DFT results

| Compound | Symmetry | System | Functional | Volume [Å³ per atom] |
|---|---|---|---|---|
| orthorhombic ZrTiTa$_2$Si$_2$ | No. 38 | pressurized to 12 GPa | DFT (LDA) | 15 |